Calculated properties

Within r²SCAN, intermetallic Sc2Cu2Sn [Cmmm] is found to have a Sn 5p orbital occupancy per atom of 3.3 and an occupied Sn 5p band center relative to the Fermi level of -2.89 eV.
bismuth scandium molybdenum oxide (BiScMoO6) [P-31c] was studied in r2SCAN shifted to the HSE06 gap, where its static refractive index n(0) equals 2.54, its high-frequency dielectric constant equals 6.45, its 589 nm refractive index equals 2.80, its long-wavelength birefringence equals 0.013, its Δn at 589 nm equals 0.005 and its photon energy at which the direct absorption coefficient reaches 1 μm⁻¹ equals 2.36 eV.
C7H8KNO3 [P21/c] was studied in r2SCAN+rVV10, where its electron effective mass m* (in-plane) equals 23 m₀, its m*_DOS (electrons) equals 13 m₀, its 300 K effective density of conduction-band states N_C equals 1.2e+21 per cm³, its spacing of the two lowest CBs equals 0.00 eV, its hole effective mass m_h* equals 15 m₀ and its m_h* (∥ layers) equals 10 m₀.
Within r²SCAN, yttrium indium oxide (Y4In2O) [I4/mmm] is found to have an Y 4d partial density of states at the Fermi level per eV per Y atom of 0.21, an In 5s partial density of states at the Fermi level per eV per In atom of 0.008, an In 5p partial density of states at the Fermi level per eV per In atom of 0.12 and an O 2p partial density of states at the Fermi level per eV per O atom of 0.011.
Within r²SCAN, intermetallic Cr2MnGa [Imm2] is found to have a net magnetization of 0.00 μB/atom.
Within r2SCAN+rVV10, Hg(PF6)Cl [C2] is found to have a CBM effective mass of 0.47 m₀.
BiBO3 [Pna21] was studied in r²SCAN, where its band gap pressure coefficient equals 14.4 meV/GPa, its calculated hydrostatic deformation potential of the gap (dE_g/dlnV) equals -0.52 eV, its calculated hydrostatic deformation potential of the lowest direct gap (dE/d ln V) equals -0.40 eV and its modulus of hydrostatic compression equals 35.9 GPa.
Na2ZnHf2Se6 [C2/m] was studied in r2SCAN+rVV10, where its m*_DOS (electrons) equals 1.5 m₀, its 300 K effective density of conduction-band states N_C equals 4.8e+19 per cm³, its spacing of the two lowest CBs equals 0.41 eV, its hole effective mass m_h* equals 0.73 m₀, its valence-band density-of-states effective mass equals 1.8 m₀ and its effective DOS N_v (T = 300 K) equals 6.1e+19 per cm³.